{"compound": "a-Al₀.₅₁Lu₀.₄₁Zr₀.₀₈O₀.₆₁₆N₀.₆₁₆", "method": "r²SCAN", "remark": "a learned potential made the glass", "DC dielectric constant": 13.6}
{"compound": "(SnO2)0.624(In2O3)0.156(SiO2)0.22 glass", "method": "r²SCAN", "remark": "a learned potential made the glass", "DC dielectric constant": 13.2}
{"compound": "amorphous Sn61Hf27Zr12 oxide", "method": "r²SCAN", "remark": "a learned potential made the glass", "DC dielectric constant": 16.1}
{"compound": "amorphous Si54Ca20Sr16B10 oxynitride with 28% N", "method": "r²SCAN", "remark": "a learned potential made the glass", "DC dielectric constant": 9.43}
{"compound": "amorphous Al50Y50 oxynitride with 29% N", "method": "r²SCAN", "remark": "a learned potential made the glass", "DC dielectric constant": 14.4}
{"compound": "(SiO2)0.709(GeO2)0.233(P2O5)0.058 glass", "method": "r²SCAN", "remark": "a learned potential made the glass", "DC dielectric constant": 4.28}
{"compound": "amorphous Hf40Si34Al26 oxide", "method": "r²SCAN", "remark": "a learned potential made the glass", "DC dielectric constant": 9.53}
{"compound": "Si0.54La0.18Zr0.15Al0.13O1.08N0.51 glass", "method": "r²SCAN", "remark": "a learned potential made the glass", "DC dielectric constant": 12.1}
{"compound": "(ZrO2)0.81(Al2O3)0.19 glass", "method": "r²SCAN", "remark": "a learned potential made the glass", "DC dielectric constant": 18.8}
{"compound": "amorphous Pb44La29Te27 oxide", "method": "r²SCAN", "remark": "a learned potential made the glass", "DC dielectric constant": 15.5}
{"compound": "amorphous Ge50Si11Te39", "method": "r²SCAN", "remark": "a learned potential made the glass", "DC dielectric constant": 22.8}
{"compound": "(Al2O3)0.376(HfO2)0.496(Y2O3)0.128 glass", "method": "r²SCAN", "remark": "a learned potential made the glass", "DC dielectric constant": 14.3}
{"compound": "amorphous Hf42Si30Al28 oxynitride with 14% N", "method": "r²SCAN", "remark": "a learned potential made the glass", "DC dielectric constant": 11.6}
{"compound": "(Y2O3)0.297(SiO2)0.319(Lu2O3)0.152(HfO2)0.232 glass", "method": "r²SCAN", "remark": "a learned potential made the glass", "DC dielectric constant": 14.4}
{"compound": "amorphous Hf50Y33Zr17 oxynitride with 22% N", "method": "r²SCAN", "remark": "a learned potential made the glass", "DC dielectric constant": 22.8}
{"compound": "Si0.81Mg0.19O0.3N1.01 glass", "method": "r²SCAN", "remark": "a learned potential made the glass", "DC dielectric constant": 8.37}